Simulation summary

compound, space group, system, functional, remark, result
α-cristobalite SiO2 (101) with a trimethylsiloxy grafting density of 2.4 nm⁻² and a surface OH density of 2.4 nm⁻², -, "surface C atom (bonded to 3 H, and to N of the adsorbate; 1.0 Å below the adsorbate-free surface's top heavy atom) beside reacted NH (turned into CH4N (with CH3 from the slab, on Si)), coverage 0.61 per nm²", PBEsol ΔSCF on r2SCAN+rVV10 geometries, "its lab check passed, but had no case like this; one of several forms of this termination; other products may be lower", "C 1s core-level binding energy (CLBE, from the surface's pre-adsorption vacuum level, aligned to one measured peak) 290.66 eV"
an O dangling bond (backed by one Al and one H) with added H near the interface of amorphous Al2O3 on monolayer WSe2, -, 1.9 Å into the amorphous Al2O3 from interface 2, HSE06+D3(BJ), one site in one model; includes a wider rearrangement of the stack; a lower structure may be missing; not checked against measurements, "binding energy of H relative to the free atom (positive = bound), Fermi energy at the valence band edge of monolayer WSe2 3.92 eV; atomic H binding energy (positive if bound), E_F at mid-gap of single-layer WSe2 3.04 eV; binding energy relative to a free H atom, positive if bound, Fermi level at the conduction-band bottom of 1L WSe2 2.17 eV"
TiSi2, Cmcm, "Co_Si, the lowest of the inequivalent sites", optB86b-vdW on r2SCAN geometries, not checked against measurements, dissolution energy of Co with elemental bulk Co and Si as reference states -0.19 eV
amorphous In-Zn-O with In:Zn = 1:2, -, "O atom (bonded to 1 In and 3 Zn; 3.32 Å from the defect) at an O vacancy with one H 2.6 Å away (charge -1; as H on metal; the missing O was bonded to 2 In and 1 Zn; the metals nearest to the vacant site are Zn at 1.7 Å, In at 1.7 Å, In at 1.9 Å, In at 3.2 Å and Zn at 3.7 Å)", r²SCAN, "not checked against measurements; a learned potential made the glass; metals trap two of the electrons, and in HSE06 such forms are almost never as stable as charge +1; without the cell's charged background, about 0.2 eV higher per unit of positive charge; with the core hole its sign may differ", initial-state oxygen 1s core-electron binding energy minus its mean value in the film without defects 0.27 eV; initial-state O 1s core-level shift (CLS) from the same atom's binding energy in the pristine structure 0.11 eV
"Si(111), with one OH on each top Si atom", -, "ordered monolayer of the silanetriol C8H20O3Si (O-H* + R-Si(OH)3 → O-Si(OH)2R* + H2O, R = octyl)", optB88-vdW on rev-vdW-DF2 geometries, "not checked against measurements; the silanes aren't cross-linked; a small difference, which magnifies errors", "ΔE per added molecule (3.13 → 3.91 molecules/nm², ΔE < 0 favorable) -1.0 eV"
4H-SiC(0001) with one Si–OH bond at every outermost Si atom, -, "band of the bend of OH bonded to Si (mixed with the symmetric N-C stretch of CH3 bonded to N; the 3rd highest in wavenumber of 4 such; one mode per cell) at the reacting site after the step O-H* + Hf(NMe2)4 → O-Hf(NMe2)3* + HNMe2, 1.0 nm² cell", rev-vdW-DF2, an idealized termination; the product may have lower forms, harmonic normal-mode frequency 942 1/cm
"vapor-phase protonolysis of Hf(N(CH3)2)4 with H2O2, yielding Hf(N(CH3)2)3(OOH) + HN(CH3)2", -, -, transition-state theory with Eckart tunneling on ωB97M-V//ωB97X-D3(BJ), "this method missed its lab check on rates; part of the path wasn't followed, so the barrier may be higher; overstated, as the saddle lies below the reactants", "log10 k at 100 °C (high-pressure limit, k in cm³ molecule⁻¹ s⁻¹) -9.4; log10 k at 200 °C (high-pressure limit, k in cm³ molecule⁻¹ s⁻¹) -9.7; log10 k at 300 °C (high-pressure limit, k in cm³ molecule⁻¹ s⁻¹) -10.4; log10 k at 400 °C (high-pressure limit, k in cm³ molecule⁻¹ s⁻¹) -11.0"
gaseous NiBr, -, name: nickel monobromide, binary-encounter-Bethe (BEB) theory on Hartree-Fock orbitals with an ωB97M-V threshold, not checked against measurements, total electron impact ionisation cross-section at 10 eV 0.189 Å²; total electron impact ionisation cross-section at 12 eV 0.964 Å²; total electron impact ionisation cross-section at 15 eV 2.13 Å²
amorphous phase of In-Ga-Zn-O with 1:3:2 cation stoichiometry, -, "O atom (neighbours Ga at 1.87 Å (which has 4 O), Zn at 1.88 Å (3 O), In at 2.07 Å (5 O); 3.83 Å from the defect) at an O vacancy (charge 0; the missing O was bonded to 2 In, 1 Ga and 1 Zn; nearest metals In at 1.8 Å, Zn at 1.9 Å, In at 2.3 Å, Zn at 3.2 Å and Ga at 3.2 Å)", r2SCAN with half a core hole, such values missed their lab check; a learned potential made the glass; includes a lasting rearrangement of the glass, oxygen K-edge absorption threshold shift ΔE relative to the same atom in the absence of the defect -0.28 eV; O K-edge XAS centroid shift vs. the same atom in the defect-free structure 0.31 eV
regular Si-Si bond with added 2 H near the interface of SiO2 on relaxed Si0.5Ge0.5(001), -, 0.7 Å into the Si0.5Ge0.5 from interface 2, r²SCAN, one site in one model; not checked against measurements, "passivation reaction energy relative to H2 molecules, with the Fermi level at Si0.5Ge0.5 midgap (negative if exothermic) -0.09 eV"
borosilicate glass with a 4:15 molar ratio of boron to silicon (model composition Si30B8O72), -, "reaction B-O + HCl → B-Cl + H-O of one molecule with one B-O bond, at one 1.37 Å bond picked as typical, with the attacked B bonded to 3 O, and the leaving O to 1 B and 1 Si at an angle of 131° to the bond", r2SCAN on r2SCAN+rVV10 geometries, not checked against measurements; the glass is a bond-switching model, energy of the unreacted molecule adjacent to the bond vs. the isolated molecule and guest-free glass 0.06 eV
clean Ir(111) surface, -, "surface Ir atom (bonded to 9 Ir, and to Cl of the adsorbate; 0.1 Å above the adsorbate-free surface's top heavy atom; one of 2 alike) beside intact adsorbed WCl5, coverage 0.98 per nm²", PBEsol ΔSCF on r2SCAN+rVV10 geometries, "its lab check passed, but had no case like this", "Ir 4f7/2 BE (vs. E_F, one-point calibration to experiment) 60.61 eV; binding energy offset of the iridium 4f7/2 photoemission peak from the substrate's own peak -0.20 eV"
C, Fd-3m, "Hf_C, charge +1, spin 1/2, about Cs symmetry, nucleus: Hf with 12 C at 1.89 to 2.66 Å, part of the defect, 1.89 Å from the atom with the most spin", r2SCAN on HSE06 geometries, "hardly checked against measurements for such a metal; the orbital term is left out, and may be large; the isotropic part lacks core polarization", isotropic component of the ¹⁷⁷Hf hyperfine tensor -35.8 MHz; ¹⁷⁷Hf anisotropic hyperfine parameter b (A∥ = a + 2b) 25.8 MHz
AlN(0001) at θ(F) = 0.75 ML with respect to top-layer Al, -, "reaction Al(OCH3)2* + F* + Si(CH3)3(OCH3)(g) → Al(OCH3)3* + SiF(CH3)3(g) at a top Al atom (originally bonded to 3 N and 3 F), 1.33 nm² cell", RPBE//r2SCAN+rVV10, not checked against measurements; a state may be metastable; the polar slab has an unscreened field, reaction energy of ligand uptake -0.10 eV
non-crystalline ZrO2, -, "one triplet O2 molecule, at one cell's lowest site, centred 2.26 Å from the nearest atom of the undisturbed glass, closest contact O to O 2.31 Å", rev-vdW-DF2 on r2SCAN+rVV10 geometries, not checked against measurements; a learned potential made the glass; the search can miss sites where the gas takes an electron or reacts, "solution energy (relative to the free gas, negative if bound) 0.70 eV"
cassiterite (SnO2), -, "Zn_Sn-Ta_Sn associate, in its lowest form at each charge", DD-r2SCAN, the supercell may bias an open shell's anisotropy; not checked against measurements, "lowest principal elastic dipole moment at charge +1 and E_F = E_v (positive sign: defect expands the lattice) -0.1 eV; middle eigenvalue of the elastic dipole tensor, charge state +1, E_F at the valence band maximum (positive for lattice expansion) 0.5 eV; elastic dipole tensor, max. principal value (q = +1, E_F at VBM, > 0 for expansion) 3.7 eV"
clean Mo(110) surface, -, "band of the up-and-down vibration of H bonded to three Mo (mixed with the in-plane vibration of H bonded to three Mo; one mode per cell) at the reacting site before the step C5H5* + H* → CpH (earlier: CpH dissociates at a bond to H), 1.1 nm² cell", rev-vdW-DF2, such values missed their lab check in r2SCAN+rVV10, harmonic normal-mode frequency 1136 1/cm
HfZrO4, Pc, "N_O-Mg_Hf associate, polar orthorhombic phase, Hf and Zr in alternate (001) planes, charge +2, spin 1/2, on the O site with 2 Hf and 1 Zr at a mean 2.11 Å, about C1 symmetry, nucleus: O with 2 Hf at 2.10 to 2.36 Å and 2 Zr at 2.22 Å, 3.64 Å from the atom with the most spin", r2SCAN on HSE06 geometries, -, ¹⁷O quadrupole coupling constant 0.96 MHz; N↑ − N↓ in the atom's Voronoi cell 0.008 electrons
F-43m phase of AlP with Mg-for-Al substitution at 6.25% of the Al positions (doping level 1.5×10²¹ cm⁻³), -, "periodic array of neutral dopants, at the undoped r2SCAN lattice, no spin-orbit coupling", TASK on r2SCAN geometries, not checked against measurements, E_V − E_F 0.165 eV; depth of the Fermi level below the CBM 2.629 eV
"monoclinic HfO2 (P21/c) alloyed with Ba and Ta at 3.12% and 6.25% of the metal sites, respectively", -, "stress-free, one quasi-random Hf29Ta2BaO64 cell", HSE06 on r2SCAN+rVV10 geometries, not checked against measurements, E − E_Pca2_1 -59.1 meV per formula unit
IrAl(110)/FE-HfO2(001) (Pca2_1)/IrAl(110) junction at zero bias (short circuit), -, "8 cation planes thick, CsCl-type IrAl strained to fit the film, abrupt single-domain model, polarization counted from cubic fluorite, polarized from bottom to top, with one O moved from the film's outermost layer into the electrode at the bottom interface, one per 79 Å², neutral cell, planes counted from the interface that the polarization points away from", r2SCAN+rVV10, not checked against measurements, out-of-plane polar cation–anion displacement δ_z in cation plane 2 0.29 Å; out-of-plane polar cation–anion displacement δ_z in cation plane 3 0.30 Å; out-of-plane polar cation–anion displacement δ_z in cation plane 4 0.30 Å; out-of-plane polar cation–anion displacement δ_z in cation plane 5 0.31 Å; out-of-plane polar cation–anion displacement δ_z in cation plane 6 0.31 Å; out-of-plane polar cation–anion displacement δ_z in cation plane 7 0.32 Å
amorphous phase of In-Ga-Zn-O with 3:2:1 cation stoichiometry, -, "O atom (bonded to 1 In, 1 Ga and 1 Zn; 2.86 Å from the defect) at an O vacancy (charge 0; the missing O was bonded to 3 In; nearest metals In at 1.7 Å, In at 2.0 Å, In at 2.3 Å, Ga at 3.0 Å and Ga at 3.5 Å)", LAK on r2SCAN geometries, such values missed their lab check; a learned potential made the glass, C_Q(¹⁷O) 2.94 MHz
amorphous In-Zn-O with In:Zn = 5:1, -, "O atom (bonded to 2 In and 2 Zn; to 3 In and 1 Zn without the defect; 3.84 Å from the defect) at an O vacancy holding one H (charge -1; as H on metal; the missing O was bonded to 4 In; nearest metals In at 2.0 Å, In at 2.2 Å, In at 2.3 Å, In at 2.4 Å and Zn at 3.3 Å)", r²SCAN, "such values missed their lab check; a learned potential made the glass; it may ionize in a larger cell; metals trap two of the electrons, and in HSE06 such forms are almost never as stable as charge +1", C_Q(¹⁷O) -2.23 MHz; EFG asymmetry parameter η 0.48
amorphous phase of In-Ga-Zn-O with 1:3:6 cation stoichiometry, -, "In atom (bonded to 6 O; to 5 O without the defect; 2.98 Å from the defect) at interstitial H (charge -1; as a hydroxyl; nearest metals Zn at 2.3 Å, Zn at 2.4 Å, Ga at 2.6 Å, Zn at 2.6 Å and In at 3.0 Å)", HSE06 on r2SCAN geometries, "such values missed their lab check, which had only other elements; a learned potential made the glass; metals trap two of the electrons, and in HSE06 such forms are almost never as stable as charge +1; includes a lasting rearrangement of the glass; the sign means little, as η is near 1", nuclear quadrupole interaction constant C_Q(¹¹⁵In) 272 MHz
bare monoclinic HfO2(001), -, "surface Hf atom (bonded to 6 O; 0.8 Å below the adsorbate-free surface's top heavy atom) beside intact adsorbed H2O2, coverage 0.95 per nm²", r2SCAN+rVV10, "the surface is metastable, as it has a lower form; at best metastable, as a reacted form is lower; a bond of the surface opens", smallest bond length d(Hf–O) 2.05 Å; largest bond length d(Hf–O) 2.26 Å
cleavage of one I atom from adsorbed SiClI2 to form SiClI* and I* on the Sc/Si termination of ScSi(010) (axes chosen so that c < a < b), -, -, harmonic transition-state theory on RPBE//rev-vdW-DF2, further bonds break past the saddle, log10 k_fwd (s⁻¹) at 200 °C 11.7; log10 k_fwd (s⁻¹) at 300 °C 11.8; log10 k_fwd (s⁻¹) at 400 °C 11.9; log10 of the reverse reaction rate per site in s⁻¹ at unit coverages and 300 °C 1.7
amorphous In-Zn-O with In:Zn = 2:1, -, "Zn atom (neighbours O at 1.95, 1.96, 2.01 and 2.07 Å; nearest metal Zn at 2.89 Å), defect-free, quenched sample 4", LAK ΔSCF on r2SCAN geometries, not checked against measurements; a learned potential made the glass, Zn 2p BE shift vs. mean Zn BE of the defect-free film -0.08 eV
cubic Y2O3, Ia-3, "Sb on Y's site, charge -3, spin 1/2, on the Y site with 6 O at a mean 2.28 Å, about C2 symmetry", r2SCAN on HSE06 geometries, this charge is never the stable one, total oxygen spin population 0.38 electrons; total antimony spin population 0.50 electrons; total yttrium spin population 0.12 electrons
θ-Al2O3, C2/m, "N on O's site next to a vacancy of Al, charge 0, spin 1, on the Al site with 4 O at a mean 1.77 Å and the O site with 3 Al at a mean 1.83 Å, about Cs symmetry, nucleus: O with 4 Al at 1.84 to 1.99 Å, 2.55 Å from the atom with the most spin, mean of 2 alike", HSE, -, ¹⁷O principal hyperfine coupling constant (smallest in magnitude) -2.53 MHz; intermediate-magnitude principal value of the ¹⁷O hyperfine tensor -2.54 MHz; largest-magnitude principal value of the ¹⁷O hyperfine tensor -8.22 MHz; core spin-polarisation contribution to A_iso(¹⁷O) 1.20 MHz
gaseous P(SiMe3)Cl2, -, name: dichloro(trimethylsilyl)phosphine, binary-encounter-Bethe (BEB) theory on Hartree-Fock orbitals with an ωB97M-V threshold, not checked against measurements, total electron impact ionisation cross-section at 70 eV 21.1 Å²; total electron impact ionisation cross-section at 100 eV 20.2 Å²; total electron impact ionisation cross-section at 200 eV 15.6 Å²; total electron impact ionisation cross-section at 500 eV 8.90 Å²; total electron impact ionisation cross-section at 1000 eV 5.33 Å²
Ga3AlP4, P-43m, "Ta_Al, an ordered alloy", r²SCAN, the spin is unsure, N_unpaired (q = +2) 0.0; N_unpaired (q = +1) 1; N_unpaired (q = 0) 2; Ta local moment for q = +1 (PAW sphere) 0.59 Bohr magnetons; Ta local moment for q = 0 (PAW sphere) 1.09 Bohr magnetons
"ZrO2 in the polar orthorhombic phase (space group Pca2_1, No. 29) with uncompensated V_O on 1.56% of O sites", -, "(001) film at 0% biaxial strain, Zr32O63 cell, lowest unconstrained path found for polarization reversal in 32 formula units", LDA, not checked against measurements; a path that begins at a vacancy wasn't tried, polarization switching barrier 32.8 meV per formula unit